{"compound": "amorphous In-Ga oxide (In:Ga = 3:1)", "system": "nearest metal to an H on metal at an O vacancy holding one H (charge -1; with two electrons trapped on metals)", "method": "LAK on r²SCAN geometries", "remark": "such values missed their lab check, which had only other elements; a learned potential made the glass; most sites may ionize in a larger cell; some sites aren't minima in HSE06; most sites are probably less stable than at charge +1", "mean absolute ¹¹⁵In NQCC (C_Q) for 7 sites occupied by In [MHz]": 295, "minimum magnitude of the ¹¹⁵In quadrupolar coupling constant C_Q over 7 In sites [MHz]": 76, "upper end of the range of ¹¹⁵In C_Q magnitudes at 7 indium sites [MHz]": 593, "1σ spread in the magnitude of C_Q(¹¹⁵In) across 7 In sites [MHz]": 165, "mean abs(C_Q) of ¹¹⁵In over 3 sites coordinated by 4 O and 1 H [MHz]": 308, "mean abs(C_Q) of ¹¹⁵In over 4 sites coordinated by 5 O and 1 H [MHz]": 286}
{"compound": "amorphous 3:2:1 indium-gallium-zinc oxide", "system": "metal atom (of those within 4 Å) whose 1s level changes most at interstitial H (charge +1)", "method": "LAK on r²SCAN geometries", "remark": "such values missed their lab check, which had only other elements; a learned potential made the glass; some sites include a lasting rearrangement of the glass", "mean absolute ¹¹⁵In NQCC (C_Q) for 12 sites occupied by In [MHz]": 254, "minimum magnitude of the ¹¹⁵In quadrupolar coupling constant C_Q over 12 In sites [MHz]": 106, "upper end of the range of ¹¹⁵In C_Q magnitudes at 12 indium sites [MHz]": 403, "1σ spread in the magnitude of C_Q(¹¹⁵In) across 12 In sites [MHz]": 93}
{"compound": "low-density amorphous structure of InGaZnO₄ at 5.24 grams per cubic centimetre", "system": "metal with a share of the trapped electrons at an O vacancy holding one H (charge -1; with two electrons trapped on metals)", "method": "HSE06 on r²SCAN geometries", "remark": "such values missed their lab check, which had only other elements; a learned potential made the glass; some sites may ionize in a larger cell; some sites include a lasting rearrangement of the glass; most sites are probably less stable than at charge +1", "mean absolute ¹¹⁵In NQCC (C_Q) for 28 sites occupied by In [MHz]": 314, "minimum magnitude of the ¹¹⁵In quadrupolar coupling constant C_Q over 28 In sites [MHz]": 150, "upper end of the range of ¹¹⁵In C_Q magnitudes at 28 indium sites [MHz]": 572, "1σ spread in the magnitude of C_Q(¹¹⁵In) across 28 In sites [MHz]": 98, "absolute value of C_Q(¹¹⁵In), averaged over the 12 sites with 4-fold oxygen coordination [MHz]": 334}
{"compound": "amorphous In-Zn oxide (In:Zn = 1:1)", "system": "metal with a share of the trapped electrons at an O vacancy (charge 0)", "method": "HSE06 on r²SCAN geometries", "remark": "such values missed their lab check, which had only other elements; a learned potential made the glass; some sites may ionize in a larger cell; some sites aren't minima in HSE06; some sites include a lasting rearrangement of the glass", "mean absolute ¹¹⁵In NQCC (C_Q) for 26 sites occupied by In [MHz]": 243, "minimum magnitude of the ¹¹⁵In quadrupolar coupling constant C_Q over 26 In sites [MHz]": 94, "upper end of the range of ¹¹⁵In C_Q magnitudes at 26 indium sites [MHz]": 442, "1σ spread in the magnitude of C_Q(¹¹⁵In) across 26 In sites [MHz]": 88, "absolute value of C_Q(¹¹⁵In), averaged over the 10 sites with 3-fold oxygen coordination [MHz]": 273, "absolute value of C_Q(¹¹⁵In), averaged over the 10 sites with 4-fold oxygen coordination [MHz]": 246}
{"compound": "amorphous In-Ga mixed oxide with a molar In-to-Ga ratio of 2:1", "system": "metal atom (of those within 4 Å) whose 1s level changes most at an O vacancy (charge +2)", "method": "HSE06 on r²SCAN geometries", "remark": "such values missed their lab check, which had only other elements; a learned potential made the glass; some sites include a lasting rearrangement of the glass", "absolute value of C_Q(¹¹⁵In), averaged over the 5 sites with 6-fold oxygen coordination [MHz]": 201}
{"compound": "amorphous In-Ga-Zn oxide (In:Ga:Zn = 3:1:2)", "system": "metal atom (of those within 4 Å) whose 1s level changes most at an O vacancy (charge +2)", "method": "HSE06 on r²SCAN geometries", "remark": "such values missed their lab check, which had only other elements; a learned potential made the glass; some sites aren't minima in HSE06; some sites include a lasting rearrangement of the glass", "mean absolute ¹¹⁵In NQCC (C_Q) for 17 sites occupied by In [MHz]": 285, "minimum magnitude of the ¹¹⁵In quadrupolar coupling constant C_Q over 17 In sites [MHz]": 87, "upper end of the range of ¹¹⁵In C_Q magnitudes at 17 indium sites [MHz]": 432, "1σ spread in the magnitude of C_Q(¹¹⁵In) across 17 In sites [MHz]": 91, "absolute value of C_Q(¹¹⁵In), averaged over the 11 sites with 5-fold oxygen coordination [MHz]": 296}